Sc2Co12P7 [P-6]
functional: r²SCAN
energy of the cheapest swap of two unlike atoms: 2.49 eV

Fe₂La₂NP₂ [No. 12]
functional: r²SCAN
energy of the cheapest swap of two unlike atoms: 5.27 eV

S₈Sb₁₄Te₁₃ [No. 148]
functional: r2SCAN+rVV10
energy of the cheapest swap of two unlike atoms: 0.93 eV

GeNi₆V [No. 123], elements: metals
functional: r²SCAN
energy of the cheapest swap of two unlike atoms: -0.56 eV

CuMg₂Sc₂ [No. 139]
functional: r²SCAN
energy of the cheapest swap of two unlike atoms: 0.66 eV

wolframite-type ScNbO4 [P2/c]
functional: HSE06
energy of the cheapest swap of two unlike atoms: 0.93 eV

PtGe2 [Fm-3m]
functional: r²SCAN
energy of the cheapest swap of two unlike atoms: 1.43 eV

AlLa₄Mg₃ [No. 166]
functional: r²SCAN
energy of the cheapest swap of two unlike atoms: -0.05 eV

CdIn4Sb4Se [Cm], elements: metals
functional: r2SCAN+rVV10
energy of the cheapest swap of two unlike atoms: 0.23 eV

AgSeY₂ [No. 194], elements: metals
functional: r²SCAN
energy of the cheapest swap of two unlike atoms: 2.91 eV

MoO₁₂Y₆ [No. 148], elements: metals
functional: r²SCAN
energy of the cheapest swap of two unlike atoms: 1.56 eV

Cu₂InY₂ [No. 127]
functional: r²SCAN
energy of the cheapest swap of two unlike atoms: 1.36 eV

Sb₃Sr₅ [No. 193]
functional: r²SCAN
remark: another defect is cheaper
energy of the cheapest swap of two unlike atoms: 4.03 eV

Co₅Fe₁₁ [No. 123]
functional: r²SCAN
energy of the cheapest swap of two unlike atoms: -0.05 eV

A15 triniobium germanide
functional: r²SCAN
energy of the cheapest swap of two unlike atoms: 0.58 eV

CaPdSn₂ [No. 63]
functional: r²SCAN
energy of the cheapest swap of two unlike atoms: 1.39 eV

MnOs₃Y₂ [No. 194]
functional: r²SCAN
energy of the cheapest swap of two unlike atoms: -0.16 eV

Fe₅Ga₂Si [No. 123], elements: metals
functional: r²SCAN
energy of the cheapest swap of two unlike atoms: -0.02 eV

Ca3Mg2Ni13 [R-3m]
functional: r²SCAN
energy of the cheapest swap of two unlike atoms: 0.11 eV

CoMn₃Ru₉ [No. 1]
functional: r²SCAN
energy of the cheapest swap of two unlike atoms: -0.17 eV

Al₃Co₄Si [No. 229], elements: metals
functional: r²SCAN
energy of the cheapest swap of two unlike atoms: -0.10 eV

Y5Mg24 [I-43m]
functional: r²SCAN
energy of the cheapest swap of two unlike atoms: 0.31 eV

Al₄Y₃ [No. 71]
functional: r²SCAN
energy of the cheapest swap of two unlike atoms: 2.46 eV

LaMgPd [No. 189]
functional: r²SCAN
energy of the cheapest swap of two unlike atoms: 1.05 eV